Within DD-r2SCANH, orthorhombic Tm3B5O12 [Pmna, No. 53] (remark: 4f levels left out) is found to have a DD-r2SCANH minimum direct gap minus fundamental gap of 0.08 eV.
Within DD-r2SCANH, Na2O [Fm-3m] is found to have a DD-r2SCANH minimum direct gap minus fundamental gap of 0.00 eV.
cubic spinel ZnGa2O4 was studied in DD-r2SCANH with spin-orbit coupling, where its DD-r2SCANH minimum direct gap minus fundamental gap equals 0.18 eV.
Within DD-r2SCANH, monoclinic LiSiS2 [P2/m, No. 10] is found to have a DD-r2SCANH minimum direct gap minus fundamental gap of 0.05 eV.
Within DD-r2SCANH, X2-Sc2SiO5 [C2/c] is found to have a DD-r2SCANH minimum direct gap minus fundamental gap of 0.00 eV.
Within DD-r2SCANH with spin-orbit coupling, Ge2SeS [P21/m] is found to have a DD-r2SCANH minimum direct gap minus fundamental gap of 0.14 eV.
LiBeAs [P4/nmm] was studied in DD-r2SCANH with spin-orbit coupling, where its DD-r2SCANH minimum direct gap minus fundamental gap equals 0.33 eV.
orthorhombic Na2CuP [Cmcm, No. 63] was studied in DD-r2SCANH with spin-orbit coupling, where its DD-r2SCANH minimum direct gap minus fundamental gap equals 0.20 eV.
monoclinic BaWN3 [C2/m, No. 12] was studied in DD-r2SCANH with spin-orbit coupling, where its DD-r2SCANH minimum direct gap minus fundamental gap equals 0.05 eV.
Within DD-r2SCANH with spin-orbit coupling, Sc2Se3 [Fddd] is found to have a DD-r2SCANH minimum direct gap minus fundamental gap of 0.02 eV.
tetragonal BiAl2S4 [P4/nnc, No. 126] was studied in DD-r2SCANH with spin-orbit coupling, where its DD-r2SCANH minimum direct gap minus fundamental gap equals 0.09 eV.
monoclinic GaAl3N4 [Cm, No. 8] was studied in DD-r2SCANH with spin-orbit coupling, where its DD-r2SCANH minimum direct gap minus fundamental gap equals 0.00 eV.
ullmannite-type BiIrS was studied in DD-r2SCANH with spin-orbit coupling, where its DD-r2SCANH minimum direct gap minus fundamental gap equals 0.36 eV.
Within DD-r2SCANH with spin-orbit coupling, tetragonal Cu4TiTe4 [I-42m, No. 121] is found to have a DD-r2SCANH minimum direct gap minus fundamental gap of 0.24 eV.
Within DD-r2SCANH with spin-orbit coupling, monoclinic Y2GeO5 [C2/c, No. 15] is found to have a DD-r2SCANH minimum direct gap minus fundamental gap of 0.00 eV.
Within DD-r2SCANH with spin-orbit coupling, BiAsO4 [P21/c] is found to have a DD-r2SCANH minimum direct gap minus fundamental gap of 0.10 eV.